DFT results

Compound, Case, Method, Remark, Result
"layered hexagonal ZnO doped with 16.7 cat% Be, held flat", "stress-free, Zn40Be8O48 SQS supercell, one configuration", HSE06 on r2SCAN+rVV10 geometries, this method missed its lab check, theoretical bandgap (counting any defect levels) 3.17 eV
perovskite polymorph of GdScO3, Cc-symmetry film with +3% equibiaxial strain in the (001) plane, DD-PBE0 on r2SCAN+rVV10 geometries, not checked against measurements; 4f levels left out, theoretical bandgap 6.33 eV